Computed values

CdBeSe₂ (I4̄2d) by PBEsol => static refractive index n(0) averaged over directions 2.641
LiMgSeCl (R3m) by PBEsol => static refractive index n(0) averaged over directions 1.881, double refraction (n_e − n_o) -0.111
Al₆PAs₅ (P4̄m2) by PBEsol => static refractive index n(0) averaged over directions 3.055
Ca₃Se₂Te (P3̄m1) by PBEsol => static refractive index n(0) averaged over directions 2.507, double refraction (n_e − n_o) -0.018
magnesium metavanadate (C2/m), uniaxially strained by -3.6% along [100] by r2SCAN => static refractive index n(0) averaged over directions 2.002
Sn₆SiO₈ (F4̄3m), shear strain of +2.25% between the [110] and [001] directions by r²SCAN+D3(BJ)-ATM (remark: doubtful: the cells may differ in a second way, such as a distortion that only some of them made, so their differences needn't come from the stated change) => static refractive index n(0) averaged over directions 2.221
GaAlN₂ (P4/mmm), uniaxially strained by +1.5% along [100] by PBEsol => static refractive index n(0) averaged over directions 2.564
AlVO4 (Cmcm) by LDA => static refractive index n(0) averaged over directions 2.044
Sr₂YInAg₂Se₆ (Cm) by r2SCAN (remark: doubtful) => static refractive index n(0) averaged over directions 2.785
Sr₃Ti₂GeO₉ (P3̄m1) by PBEsol => static refractive index n(0) averaged over directions 2.353, double refraction (n_e − n_o) -0.018
RbNa₂BN₂ (I4/mmm) by PBEsol => static refractive index n(0) averaged over directions 1.837, double refraction (n_e − n_o) 0.134
scandium oxide (C2/m), constrained to the Ga₂O₃ lattice by PBEsol => static refractive index n(0) averaged over directions 2.209; vs expt.: unstrained Sc2O3 (Ia-3): refractive index 1.88 (at 550 nm)
magnesium metasilicate (R32) by PBEsol => static refractive index n(0) averaged over directions 1.818, double refraction (n_e − n_o) 0.007; vs expt.: MgSiO3 (enstatite): refractive index 1.65 (approximate average index); MgSiO3 (enstatite, Pbca): size of the birefringence 0.009 (single crystal, at 589 nm, natural gem mineral)
YLuO3 (R32) by PBEsol => static refractive index n(0) averaged over directions 2.070, double refraction (n_e − n_o) -0.062
SrGeSn₂O₆ (Imm2) by PBEsol => static refractive index n(0) averaged over directions 2.278
In2S2Te (I41md) by PBEsol => static refractive index n(0) averaged over directions 2.470